Simulation summary

crystal, symmetry, case, method, remark, result
VNbC2, P-6m2, -, HISS, -, DOS within ~0.2 eV of E_F 0.442 states/eV per atom; average band velocity magnitude at E_F 5.647 10⁵ m/s
ScRu2GeP, I4mm, on the lattice of LaRu2GeP, DFT (LDA), -, DOS within ~0.2 eV of E_F 0.433 states/eV per atom
YTiWIr2, I-4m2, -, MS-B86bl, -, DOS within ~0.2 eV of E_F 0.643 states/eV per atom
PtRuCuAl3, Pmm2, -, r2SCAN+SOC, -, DOS within ~0.2 eV of E_F 0.551 states/eV per atom
YPt3P, P4mm, -1% biaxial strain in the (001) plane, DFT-r2SCAN, -, DOS within ~0.2 eV of E_F 0.396 states/eV per atom; energy difference ΔE with respect to the unstrained lattice 3.170 meV/atom; mean in-plane normal stress in the tension-positive convention -3.084 GPa
VCo3Al2, P4/mmm, on the lattice of VCo3Ga2, DFT-r2SCAN, -, DOS within ~0.2 eV of E_F 0.583 states/eV per atom
CaMgZn2Al, I-4m2, -0.75% biaxial strain in the (001) plane, DFT-HSE06, -, DOS within ~0.2 eV of E_F 0.412 states/eV per atom; energy difference ΔE with respect to the unstrained lattice 0.625 meV/atom; mean in-plane normal stress in the tension-positive convention -0.525 GPa
WFe2Ni, P4/mmm, at 7.5 GPa, TASK, -, DOS within ~0.2 eV of E_F 0.567 states/eV per atom; average band velocity magnitude at E_F 3.597 10⁵ m/s; degree of spin polarisation around E_F -15.84 %; maximum spin magnetic moment on a single atom 1.943 μB
CdAg, P4/nmm, on the lattice of AuAg, rev-vdW-DF2, -, DOS within ~0.2 eV of E_F 0.264 states/eV per atom; average band velocity magnitude at E_F 12.09 10⁵ m/s
Zn2GaAl, C2/m, -, DFT-r2SCAN, -, DOS within ~0.2 eV of E_F 0.287 states/eV per atom; average band velocity magnitude at E_F 14.23 10⁵ m/s
NbRu2Ge, Fm-3m, -, DFT (LDA), -, DOS within ~0.2 eV of E_F 1.459 states/eV per atom; average band velocity magnitude at E_F 1.898 10⁵ m/s
TiRh7, Fm-3m, -, DFT (LDA), -, DOS within ~0.2 eV of E_F 0.834 states/eV per atom
HfMoC, Fmmm, -, DFT-r2SCAN, -, DOS within ~0.2 eV of E_F 0.501 states/eV per atom; Drude plasma energy ħω_p averaged over directions 4.304 eV; ρ_0λ averaged over transport directions 12.20 10⁻¹⁶ Ω m²
Sc3AlO, Pmmm, on the lattice of Sc3InO, DFT-HSE06, -, DOS within ~0.2 eV of E_F 0.418 states/eV per atom
In5AsSb4, R3m, -, DFT-r2SCAN, -, DOS within ~0.2 eV of E_F 0.035 states/eV per atom
MoPt2Se4Te2, P-3m1, -, optB88-vdW, -, DOS within ~0.2 eV of E_F 0.499 states/eV per atom; degree of spin polarisation around E_F 15.35 %; maximum spin magnetic moment on a single atom 0.241 μB
La2AuGe, Fm-3m, -, DFT-HSE06, -, DOS within ~0.2 eV of E_F 0.965 states/eV per atom; average band velocity magnitude at E_F 2.750 10⁵ m/s; Hill-averaged shear modulus G_H 19.11 GPa; Hill Young's modulus E_H 52.22 GPa; second-order elastic constant C11 94.50 GPa; second-order elastic constant C12 50.29 GPa
inverse Heusler Mn2FeGa, F-43m, -1% biaxial strain in the (001) plane, DFT-r2SCAN, -, DOS within ~0.2 eV of E_F 0.651 states/eV per atom; average band velocity magnitude at E_F 2.290 10⁵ m/s; degree of spin polarisation around E_F 35.87 %; maximum spin magnetic moment on a single atom 3.309 μB; energy difference ΔE with respect to the unstrained lattice 0.443 meV/atom; mean in-plane normal stress in the tension-positive convention -0.623 GPa
CaCo2SiPb, I4mm, -, DFT-HSE06, -, DOS within ~0.2 eV of E_F 0.222 states/eV per atom
CaLaSi2, Cmcm, on the lattice of BaLaSi2, DFT-HSE06, -, DOS within ~0.2 eV of E_F 0.467 states/eV per atom
TaNbMo2C2, P3m1, -, r2SCAN-L, -, DOS within ~0.2 eV of E_F 0.371 states/eV per atom
TaNbMo3, R3m, -, DFT-r2SCAN, -, DOS within ~0.2 eV of E_F 0.482 states/eV per atom; Drude plasma energy ħω_p averaged over directions 6.352 eV; Drude ħω_p (ab-plane component) 6.646 eV; ω_p ∥ c 5.717 eV; ρ_0λ averaged over transport directions 9.489 10⁻¹⁶ Ω m²; resistivity–mean free path product in the basal plane 8.695 10⁻¹⁶ Ω m²
D022 NbAl3, I4/mmm, -, DFT-r2SCAN, -, DOS within ~0.2 eV of E_F 0.139 states/eV per atom; Hill-averaged shear modulus G_H 116.1 GPa; Hill Young's modulus E_H 271.6 GPa; second-order elastic constant C11 267.2 GPa; second-order elastic constant C12 101.0 GPa; second-order elastic constant C13 51.33 GPa
HfZrZnIn, P4mm, -, mBEEF, -, DOS within ~0.2 eV of E_F 0.839 states/eV per atom; average band velocity magnitude at E_F 3.103 10⁵ m/s
Ga2Al, P4/mmm, -, SCAN, doubtful, DOS within ~0.2 eV of E_F 0.391 states/eV per atom
HfTiB4, P6/mmm, -, DFT-HSE06, -, DOS within ~0.2 eV of E_F 0.101 states/eV per atom
LaAuSn, P63mc, "+2% biaxial strain in the (0001) plane, other dimensions held", vdW-DF, "doubtful: the average over energy may be far from the value at the Fermi level itself, and can even change the other way", DOS within ~0.2 eV of E_F 0.266 states/eV per atom
V7Ru, Im-3m, -, r2SCAN+SOC, -, DOS within ~0.2 eV of E_F 1.361 states/eV per atom
CoCuAl2, Fm-3m, -, DFT-PBEsol, -, DOS within ~0.2 eV of E_F 0.521 states/eV per atom; average band velocity magnitude at E_F 5.483 10⁵ m/s; Hill-averaged shear modulus G_H 70.09 GPa; Hill Young's modulus E_H 183.7 GPa; second-order elastic constant C11 202.5 GPa; second-order elastic constant C12 140.9 GPa
InSnSb, P3m1, -1.5% uniaxial strain along [0001], DFT-PBEsol, -, DOS within ~0.2 eV of E_F 0.410 states/eV per atom
A15 V3Pt, Pm-3n, +0.75% uniaxial strain along [110], HISS, -, DOS within ~0.2 eV of E_F 0.815 states/eV per atom; energy difference ΔE with respect to the unstrained lattice 0.627 meV/atom; applied uniaxial stress (σ > 0 for tension) 2.076 GPa
ZrSi2-type hafnium digermanide, -, -1.5% biaxial strain in the (010) plane, DFT-PBEsol, -, DOS within ~0.2 eV of E_F 0.273 states/eV per atom; energy difference ΔE with respect to the unstrained lattice 5.875 meV/atom; mean in-plane normal stress in the tension-positive convention -3.812 GPa